DFT results

| Formula | Symmetry | Case | Theory | Remark | Result |
|---|---|---|---|---|---|
| Ga on Hf's site near the interface of amorphous HfO2 on amorphous InGa3Zn2O8 | - | 1.5 Å into the amorphous HfO2 from interface 2, at a site bonded to 6 O | TASK | one site in one model; includes a wider rearrangement of the stack; involves a charge at which the stack's own anions bond to each other; the same calculation in HSE06 missed its lab check | effective correlation energy U_eff at charge state 0 0.39 eV |
| Ni at the (10-13)[1-210] symmetric tilt grain boundary in hcp Ru | - | one solute atom per 0.67 nm² | PBEsol | only its sign in r2SCAN was checked against measurements | ΔW_sep per solute atom (Rice-Wang), solute at the most stable site of either fracture surface, negative for embrittlement -0.40 eV |
| initially bare monoclinic ZrO2(-111), then modified (O replaced by 2 Br: 6.8 per nm²) | - | recoil ejection of ZrBr3 from the surface, kick along the outward normal to the group ZrBr3 as a whole, which has 3 Zr-Br bonds to the surface and whose Zr lies 2.12 Å below the highest atom, 1.33 nm² cell at 0 K | r²SCAN+rVV10 on r²SCAN geometries | not checked against measurements | energy to remove a neutral ZrBr3 fragment to infinity without any relaxation 4.94 eV |
| interstitial H near the HfO2/GaN(0001) interface | - | in a-HfO2, 4.6 Å from interface 2 with the N face (000-1) of GaN, relaxed with 1 O bond(s) at charge +1 and 3 Hf bond(s) at charge -1 | TASK | one site in one model; a metastable level in HSE06; the H stays a proton, with its electrons on the stack's own atoms; the same calculation in HSE06 missed its lab check | (0/-1) charge transition level above the VBM of GaN 0.98 eV |
| V_O near the a-Y2O3/a-SiO2 interface | - | 1.7 Å from interface 1 in a-Y2O3, coordinated by 4 Y | TASK | one site in one model; a metastable level in HSE06; the same calculation in HSE06 missed its lab check | ε(+1/0) − E_VBM, a-Y2O3 3.77 eV |
| diamond cubic Si | Fd-3m | Au on Si's site next to interstitial Mn, in its lowest form at each charge | DD-r²SCAN | - | lowest of the three principal elastic dipole components, charge -1, Fermi level pinned to the VBM (positive = lattice dilation) 6.7 eV; elastic dipole P_mid (intermediate eigenvalue, positive for outward expansion of the crystal), charge -1, EF = VBM 6.7 eV; elastic dipole tensor, max. principal value (q = -1, EF at VBM, > 0 for expansion) 8.2 eV |
| clean (10-10)-oriented AlN surface | - | C atom (in C4H10AlO; bonded to H, O and 2 C) of reacted AlMe2(OiPr) (split into C4H10AlO (on Al and N) and CH3 (on Al)), adsorbate coverage of 0.59 per nm² | PBEsol ΔSCF on r²SCAN+rVV10 geometries | its lab check passed, but had no case like this; other products may be lower | binding energy Eb of the carbon 1s level with respect to the vacuum level of the surface without adsorbates (calibrated to one measured line) 291.69 eV |
| corundum (aluminum oxide) | - | complex formed by a substitutional zinc impurity at the aluminum site and a substitutional zinc impurity at the aluminum site, ground-state configuration in each charge state | HSE06 | the spin is unsure; its two charges lie on unlike sites or axes; not checked against measurements | (+1/0) CTL above the VBM 0.56 eV; pressure coefficient of ε(+1/0) − EV 8 meV/GPa; pressure coefficient of the (+1/0) transition level relative to the conduction band, as depth below the CBM 44 meV/GPa |
| bare C54-TiSi2(001) | - | recoil ejection of Ti from the surface, θ = 0° kick along the outward normal to Ti, 7.239 eV, anchored by 2 Ti-Ti and 8 Ti-Si bonds, 0.07 Å below the highest atom, 1.57 nm² cell, 0 K, single trajectory | r²SCAN molecular dynamics | - | restoring force on Ti at 103.02 fs 0.75 eV/Å; restoring force on Ti at 130.84 fs 0.40 eV/Å |
| otherwise clean GaSb(110) | - | reaction AsH2C(CH3)3(g) + Cl* → AsHC(CH3)3* + HCl(g) (exchange with a surface group; the molecule's H atom bonds to the surface group's Cl atom, and the rest of the molecule stays on the surface) at a surface Ga atom, a neighbouring Sb bears H, 1.58 nm² cell | transition-state theory on RPBE//r²SCAN+rVV10 | not checked against measurements | log₁₀ of the first-order rate constant for reaction from the adsorbed state, in s⁻¹, at 400 °C 5.6 |
| gas-phase ligand-exchange reaction TaHI4 + SiH4 → TaH2I3 + SiH3I | - | - | transition-state theory with Eckart tunneling on ωB97M-V//ωB97X-D3(BJ) | not checked against measurements | base-10 logarithm of the high-pressure-limit probability of reaction per collision at 100 °C -15.6; base-10 logarithm of the high-pressure-limit probability of reaction per collision at 200 °C -13.2; base-10 logarithm of the high-pressure-limit probability of reaction per collision at 300 °C -11.6; base-10 logarithm of the high-pressure-limit probability of reaction per collision at 400 °C -10.5 |
| α-cristobalite SiO2(101) with 4.9 single silanols per nm² | - | band of the bend of OH bonded to Hf (one mode per cell) at the reacting site after the step Hf-O-H* + SiH(NMe2)3 → Hf-O-SiH(NMe2)2* + HNMe2 (earlier: HfCl4 binds at O-H and loses Cl as HCl, then H2O replaces the grafted group's Cl with OH, releasing HCl (three times)), 1.6 nm² cell | r²SCAN+rVV10 | such values missed their lab check in r2SCAN+rVV10; the product may have lower forms; less sure, as it couples to atoms that were held | harmonic wavenumber 642 cm⁻¹; harmonic wavenumber after deuteration (H → D) 475 cm⁻¹ |
| amorphous Ga-Zn-O with Ga:Zn = 1:1 | - | O atom (bonded to 2 Ga and 1 Zn; 2.96 Å from the defect) at an O vacancy with one H 2.4 Å away (charge -1; as H on metal; the missing O was bonded to 1 Ga and 2 Zn; the metals nearest to the vacant site are Ga at 1.4 Å, Zn at 1.6 Å, Zn at 1.7 Å, Ga at 3.3 Å and Ga at 3.4 Å) | r2SCAN | such values missed their lab check; a learned potential made the glass; metals trap two of the electrons | ¹⁷O quadrupole coupling constant (C_Q) 5.53 MHz; electric-field-gradient (EFG) asymmetry η 0.52 |
| V2AlC | P63/mmc | O trapped at a vacancy of V, O next to 3 Al and 1 V, including the vacancy's formation, O taken from H2O with release of H2, removed V referred to the pure element | r²SCAN+rVV10 on rescaled r²SCAN geometries | not checked against measurements | E_sol (no ZPE) 2.53 eV; ΔE_sol (with r2SCAN ZPE correction) 2.32 eV |
| surface reaction CH3CHCHNCH3* → CH3CCHNCH3* + H* over θ-CuAl2(101) (Al/Cu termination) | - | - | r²SCAN+rVV10//rev-vdW-DF2 | the same calculation in rev-vdW-DF2 missed its lab check | forward activation barrier from the adsorbed reactant 0.87 eV |
| gas-phase dissociative ionization e⁻ + AsMe2(NEtMe) → AsMe2⁺ + NEtMe + 2 e⁻ | - | - | PBE0-D3(BJ)//ωB97X-D3(BJ) | not checked against measurements | thermochemical onset at 0 K 10.13 eV |